First-principles data

Y$_2$CuCo$_3$Ge$_4$ [P-4m2], neutral copper-on-cobalt antisite defect (4-fold site), 30-atom cell | DFT (PBEsol) | mean outward displacement of first-shell atoms from the defect site: 0.065 Å | largest host-atom relaxation distance: 0.065 Å
Y2GeCl2 [R-3m], neutral Cl-on-Ge antisite, 35-atom cell | r2SCAN+D3(BJ) | mean outward displacement of first-shell atoms from the defect site: 0.142 Å | largest host-atom relaxation distance: 0.163 Å
FrSbO$_3$ [P-1], neutral oxygen vacancy, 30-atom cell | HSE06 hybrid DFT | mean outward displacement of first-shell atoms from the defect site: 0.112 Å | largest host-atom relaxation distance: 0.529 Å
Cd$_4$Hg$_3$ZnS$_8$ [Pm], neutral mercury vacancy (site 1 of 3), 32-atom cell | r2SCAN meta-GGA | mean outward displacement of first-shell atoms from the defect site: -0.185 Å | largest host-atom relaxation distance: 0.235 Å
Mg$_2$GeSiO$_6$ [P2$_1$/c], neutral germanium vacancy, 40-atom cell | r2SCAN meta-GGA | mean outward displacement of first-shell atoms from the defect site: 0.178 Å | largest host-atom relaxation distance: 0.447 Å
Zr$_5$Ru [P4/mmm], neutral ruthenium vacancy, 24-atom cell | r2SCAN meta-GGA | mean outward displacement of first-shell atoms from the defect site: -0.025 Å | largest host-atom relaxation distance: 0.048 Å
In$_3$Ga$_2$As$_2$Sb$_3$ [Imm2], neutral gallium vacancy (site 1 of 2), 30-atom cell | r2SCAN meta-GGA | mean outward displacement of first-shell atoms from the defect site: -0.188 Å | largest host-atom relaxation distance: 0.385 Å
potassium germanium chloride [P-1], neutral chlorine vacancy (2-fold site), 30-atom cell | HSE06 hybrid DFT | mean outward displacement of first-shell atoms from the defect site: -0.486 Å | largest host-atom relaxation distance: 0.574 Å
Sc4SeS3 [Cmmm], neutral S-on-Se antisite, 32-atom cell | r2SCAN meta-GGA | mean outward displacement of first-shell atoms from the defect site: -0.072 Å | largest host-atom relaxation distance: 0.081 Å
HfTi$_3$Ge$_2$Si$_6$ [C2], neutral germanium vacancy (10-fold site), 36-atom cell | r2SCAN meta-GGA | mean outward displacement of first-shell atoms from the defect site: -0.038 Å | largest host-atom relaxation distance: 0.100 Å
CuMn4GaSe8 [I-4m2], neutral Mn vacancy, 28-atom cell | DFT (PBEsol) | mean outward displacement of first-shell atoms from the defect site: -0.049 Å | largest host-atom relaxation distance: 0.238 Å
In$_5$AlN$_3$As$_3$ [Cm], neutral indium vacancy (site 2 of 5), 36-atom cell | r2SCAN meta-GGA (remark: doubtful: the result may have an error that comes from the set-up or the analysis) | mean outward displacement of first-shell atoms from the defect site: 0.690 Å
Ag5InF8 [I-4], neutral Ag vacancy (11-fold site), 28-atom cell | r2SCAN meta-GGA | mean outward displacement of first-shell atoms from the defect site: -0.015 Å | largest host-atom relaxation distance: 0.829 Å
YRu$_6$P$_4$ [P-6m2], neutral ruthenium vacancy (12-fold site), 33-atom cell | r2SCAN meta-GGA | mean outward displacement of first-shell atoms from the defect site: -0.013 Å | largest host-atom relaxation distance: 0.081 Å
In$_7$AlP$_6$As$_2$ [R3m], neutral phosphorus vacancy (site 6 of 6), 48-atom cell | r2SCAN meta-GGA | mean outward displacement of first-shell atoms from the defect site: -0.305 Å | largest host-atom relaxation distance: 0.620 Å
In$_2$GaSb$_3$ [P3m1], neutral antimony vacancy (site 3 of 6), 36-atom cell | r2SCAN meta-GGA | mean outward displacement of first-shell atoms from the defect site: -0.736 Å | largest host-atom relaxation distance: 2.943 Å
Nb4WMo5 [P4/mmm], neutral Mo vacancy (site 1 of 3), 40-atom cell | r2SCAN meta-GGA | mean outward displacement of first-shell atoms from the defect site: -0.018 Å | largest host-atom relaxation distance: 0.023 Å
BaMg$_4$Pd [Pmma], neutral magnesium-on-palladium antisite defect, 24-atom cell | r2SCAN meta-GGA | mean outward displacement of first-shell atoms from the defect site: 0.149 Å | largest host-atom relaxation distance: 0.207 Å
MoSn5 [I4/mcm], neutral Mo vacancy, 24-atom cell | r2SCAN meta-GGA | mean outward displacement of first-shell atoms from the defect site: -0.020 Å | largest host-atom relaxation distance: 0.164 Å
NaLi$_2$CrO$_4$ [I-42m], neutral lithium-on-chromium antisite defect, 32-atom cell | r2SCAN meta-GGA | mean outward displacement of first-shell atoms from the defect site: 0.197 Å | largest host-atom relaxation distance: 0.451 Å
Au3Ag [Cmmm], neutral Ag vacancy, 32-atom cell | r2SCAN meta-GGA | mean outward displacement of first-shell atoms from the defect site: -0.044 Å | largest host-atom relaxation distance: 0.079 Å
Zn$_6$Se$_5$Te [Cm], neutral selenium vacancy (site 1 of 5), 36-atom cell | r2SCAN meta-GGA | mean outward displacement of first-shell atoms from the defect site: -0.096 Å | largest host-atom relaxation distance: 0.746 Å
RhCo6Pt [P4/mmm], neutral Rh vacancy, 32-atom cell | r2SCAN meta-GGA | mean outward displacement of first-shell atoms from the defect site: -0.059 Å | largest host-atom relaxation distance: 0.062 Å
Cd$_5$Hg$_2$ZnS$_8$ [Cm], neutral zinc-on-mercury antisite defect (site 2 of 2), 48-atom cell | r2SCAN meta-GGA | mean outward displacement of first-shell atoms from the defect site: -0.188 Å | largest host-atom relaxation distance: 0.213 Å